formula & space group & case & functional & remark & result \\
\hline
Sc2VInN & #123 & neutral nitrogen vacancy defect, 30-atom supercell, elemental reference states & r2SCAN meta-GGA & - & defect formation energy 4.2 eV \\
HfPt4S2Se8 & - & freestanding sheet & TASK & doubtful & VBM depth below vacuum 5.6 eV \\
Ti6ZnAl & Pm-3 & - & SevenNet-0 (machine-learned potential) & - & atomic volume 16 Å^3/atom \\
CaZnPb (11-20) surface & #186 & 11.8-Å-thick slab & HSE06 hybrid DFT & doubtful: it includes the strain energy of another functional's geometry & surface energy 0.8 J/m² \\